AgLaAsO in #129; DFT-r2SCAN; unscreened intraband plasma energy: 2.75 eV; lowest unscreened intraband plasma energy over electric-field directions: 1.68 eV; position of the lowest plasmon resonance: 1.60 eV; energy width of the transparent range above the plasmon: 0.91 eV; percentage of solar radiation absorbed by an opaque slab: 60 %; visible transmittance T_vis at a film thickness of 10 nm: 81 %